DFT results

Within r2SCAN+D3(BJ), a neutral Ti interstitial (Ti_i) in hexagonal InTi3N2 in P63/mmc (48 atoms per supercell) is found to have a N(E) within ~0.4 eV of E_F of 0.505 states/eV per atom.
Within LDA, rhombohedral Y2SiI2 in R-3m is found to have a N(E) within ~0.4 eV of E_F of 0.258 states/eV per atom.
Within r2SCAN, rhombohedral Ni3Ca in R-3m is found to have a N(E) within ~0.4 eV of E_F of 0.865 states/eV per atom, a spin polarization around the Fermi energy of -46.49 % and a largest on-site spin moment of 0.431 Bohr magnetons.
trigonal AgBa2 in P31m was studied in mBEEF, where its N(E) within ~0.4 eV of E_F equals 1.151 states/eV per atom.
A C-on-N substitution (C_N) in antiperovskite InLa3N in Pm-3m (12.5% C-doped) was studied in PBEsol, where its N(E) within ~0.4 eV of E_F equals 0.571 states/eV per atom.
monoclinic Sc3Ca2Se6 in C2/m was studied in r2SCAN+D3(BJ)-ATM, where its N(E) within ~0.4 eV of E_F equals 0.345 states/eV per atom.
W substituting for Nb (next to 8 Nb) in Nb3Rh in P4/mmm (1 in 24) was studied in HSE06, where its N(E) within ~0.4 eV of E_F equals 0.644 states/eV per atom.
Within HSE06, tetragonal Al5RuSc in P4/mmm is found to have a N(E) within ~0.4 eV of E_F of 0.300 states/eV per atom.
Within vdW-DF3-opt1, Hf6NiGa2 in P-62m is found to have a N(E) within ~0.4 eV of E_F of 0.961 states/eV per atom.
A Sn-on-Mg substitution (Sn_Mg) (site 1 of 2) in tetragonal Mg4SrBa5 in P4/mmm (sublattice concentration 1/16) was studied in vdW-DF3-opt1, where its N(E) within ~0.4 eV of E_F equals 1.095 states/eV per atom.
Within r2SCAN+SOC, monoclinic GaY4TeSe2 in P2/m is found to have a N(E) within ~0.4 eV of E_F of 0.351 states/eV per atom.
Within r2SCAN, a B-on-C substitution (B_C) in trigonal W4Ti2CN5 in P3m1 (sublattice concentration 1/4) is found to have a N(E) within ~0.4 eV of E_F of 0.431 states/eV per atom.
Within SOGGA, Pt5S3Se5Te2 in P3m1 is found to have a N(E) within ~0.4 eV of E_F of 0.287 states/eV per atom.
tetragonal Al2Co2Ir2MnTi in P-4m2 was studied in r2SCAN, where its N(E) within ~0.4 eV of E_F equals 0.237 states/eV per atom, its spin polarization around the Fermi energy equals 53.02 % and its largest on-site spin moment equals 3.435 Bohr magnetons.
Sc2Nb2BiAs in Cmcm was studied in r2SCAN+rVV10, where its N(E) within ~0.4 eV of E_F equals 0.658 states/eV per atom.
Within r2SCAN, a vanadium-on-Ti substitution (site 1 of 4) in tetragonal Al11ZnTi4 in P4mm (12.5% V-doped) is found to have a N(E) within ~0.4 eV of E_F of 0.347 states/eV per atom.
Within rev-vdW-DF2, a neutral Mo-on-W antisite defect (Mo_W) in orthorhombic Mo3WC4 in Pmn21 (32 atoms per supercell) is found to have a N(E) within ~0.4 eV of E_F of 0.218 states/eV per atom.
cubic Al12Mo in Im-3 was studied in r2SCAN (remark: doubtful), where its N(E) within ~0.4 eV of E_F equals 0.298 states/eV per atom.
rhombohedral Sc2SiTe in R-3m was studied in r2SCAN, where its N(E) within ~0.4 eV of E_F equals 0.189 states/eV per atom.
Within PBEsol, a Ga-on-Si substitution (Ga_Si) in trigonal NiSiP2 in P3m1 (sublattice concentration 1/9) is found to have a N(E) within ~0.4 eV of E_F of 0.363 states/eV per atom.
A C-on-N substitution (C_N) in hexagonal V4N2PAs in P-6m2 (sublattice concentration 1/8) was studied in PBEsol, where its N(E) within ~0.4 eV of E_F equals 0.675 states/eV per atom.
Within PBEsol, a Cl-on-O substitution (Cl_O) in tetragonal ScGeO in P4/nmm (sublattice concentration 1/8) is found to have a N(E) within ~0.4 eV of E_F of 0.211 states/eV per atom.
Within r2SCAN, a neutral B interstitial defect (B_i) in tetragonal Al2Mg6Sr in P4/mmm (72 atoms per supercell) is found to have a N(E) within ~0.4 eV of E_F of 0.392 states/eV per atom.
Within PBEsol, orthorhombic VMoSe4 in Pmma is found to have a N(E) within ~0.4 eV of E_F of 0.595 states/eV per atom.